Calculated properties

We ran HSEsol on Cs<sub>2</sub>CdGe<sub>3</sub>S<sub>8</sub> (No. 19) and found that its heat of formation is -0.8 eV/atom.